Simulation summary

1. Ca₂MgPd₆ [Fm-3m]: r2SCAN density 7.40 g/cm³, energy above competing phases 176 meV/atom, cohesive energy 3.88 eV/atom, states at Fermi level 0.28 per eV per atom
2. astatine monobromide [Cmc2₁]: r2SCAN+D4 density 5.56 g/cm³
3. cesium metavanadate [Pbcm]: r2SCAN+U density 3.96 g/cm³, energy above competing phases -23 meV/atom
4. cadmium diphosphide [P4₃2₁2]: r2SCAN+rVV10 density 4.80 g/cm³, energy above competing phases 106 meV/atom, cohesive energy 2.88 eV/atom [measured: CdP2 (tetragonal): density = 4.19 g/cm³]
5. Ba₄ZnGaN₄ [Cmmm]: optB86b-vdW density 5.58 g/cm³, energy above competing phases 43 meV/atom, states at Fermi level 0.31 per eV per atom
6. Hf₃In₂P₂ [R-3m]: r2SCAN density 9.35 g/cm³, energy above competing phases 151 meV/atom, cohesive energy 5.17 eV/atom, states at Fermi level 0.70 per eV per atom
7. distrontium iridium tetroxide [Pbam]: r2SCAN density 7.26 g/cm³, cohesive energy 5.28 eV/atom, states at Fermi level 0.239 per eV per atom
8. Rb₂GeSbOS₃I [P2₁]: r2SCAN+rVV10 density 3.79 g/cm³, cohesive energy 3.55 eV/atom
9. Cu₃AlSi₂B₁₂ [P4₂/mmc]: r2SCANh density 3.94 g/cm³, energy above competing phases 410 meV/atom
10. ZnGa₄ON₄ [R3m]: r2SCAN density 6.01 g/cm³, energy above competing phases 7 meV/atom, cohesive energy 4.30 eV/atom
11. PbSi₂O₆ [P4₂/mnm]: r2SCAN+rVV10 density 6.95 g/cm³, energy above competing phases 243 meV/atom, cohesive energy 5.45 eV/atom
12. indium monoselenide [Pnnm]: r2SCAN+rVV10 density 6.12 g/cm³, energy above competing phases 16 meV/atom, cohesive energy 3.31 eV/atom [measured: InSe (rhombohedral, R3m): density = 5.53 g/cm³]
13. Mo₂Si [I4/mcm]: r2SCAN density 8.42 g/cm³, energy above competing phases 57 meV/atom, states at Fermi level 0.73 per eV per atom
14. TlFe₃Te₃ [P2₁/m]: r2SCAN density 7.35 g/cm³, cohesive energy 3.40 eV/atom, states at Fermi level 0.674 per eV per atom
15. Ba3ZnAl2Si3 [P-62m]: r2SCAN+rVV10 density 4.17 g/cm³, energy above competing phases -4 meV/atom, cohesive energy 3.85 eV/atom, states at Fermi level 0.42 per eV per atom
16. demicheleite-(I) (bismuth sulfoiodide): r2SCAN density 6.22 g/cm³, energy above competing phases -11 meV/atom, cohesive energy 2.65 eV/atom [measured: density = 6.6 g/cm³ (paraelectric phase I)]
17. TiTa₂S₆ [P-31m]: r2SCAN+rVV10 density 5.72 g/cm³, energy above competing phases 7 meV/atom, cohesive energy 5.76 eV/atom, states at Fermi level 0.42 per eV per atom
18. TaNiAl [F-43m]: r2SCAN density 9.37 g/cm³, energy above competing phases 105 meV/atom
19. Ba₂La₂MgTi₃O₁₂ [R-3]: r2SCAN density 6.08 g/cm³, energy above competing phases 8 meV/atom, cohesive energy 6.56 eV/atom
20. Ni6Zn [R-3]: r2SCAN density 9.18 g/cm³, energy above competing phases 21 meV/atom, cohesive energy 4.23 eV/atom, states at Fermi level 1.05 per eV per atom
21. InGeSiAs [Pmn2₁]: r2SCAN+rVV10 density 4.96 g/cm³, energy above competing phases 54 meV/atom, cohesive energy 3.77 eV/atom
22. Na3PaO4 [P2/c]: r2SCAN+rVV10 density 5.52 g/cm³, energy above competing phases -45 meV/atom, cohesive energy 5.46 eV/atom
23. Ti4VMo3C8 [R-3m]: PBEsol density 6.64 g/cm³, energy above competing phases 88 meV/atom, states at Fermi level 0.37 per eV per atom
24. Li₂GaC₃ [P-3m1]: r2SCAN density 2.87 g/cm³, energy above competing phases 95 meV/atom, cohesive energy 4.88 eV/atom, states at Fermi level 0.22 per eV per atom
25. PaS [Fm-3m]: r2SCAN density 10.40 g/cm³, energy above competing phases -83 meV/atom, cohesive energy 6.40 eV/atom, states at Fermi level 1.92 per eV per atom
26. Hf₅O₂S₈ [C2/m]: r2SCAN+rVV10 density 6.39 g/cm³, cohesive energy 6.43 eV/atom
27. VWCl₆ [P-31m]: r2SCAN+U+rVV10 density 3.77 g/cm³, energy above competing phases 49 meV/atom
28. HgMo₃Se₆ [P-6m2]: r2SCAN+rVV10 density 7.48 g/cm³, energy above competing phases 7 meV/atom, cohesive energy 4.17 eV/atom
29. Zr₃TeSe₂ [P-6m2]: r2SCAN density 7.22 g/cm³, energy above competing phases 22 meV/atom, cohesive energy 5.43 eV/atom, states at Fermi level 0.10 per eV per atom
30. Au2Be [I4/mmm]: r2SCAN density 15.55 g/cm³, cohesive energy 3.67 eV/atom, states at Fermi level 0.235 per eV per atom
31. SiBO₂N [Ima2]: r2SCAN density 2.00 g/cm³, energy above competing phases 90 meV/atom, cohesive energy 6.54 eV/atom
32. AlSiCN [P3m1]: r2SCAN+U density 3.24 g/cm³, energy above competing phases 38 meV/atom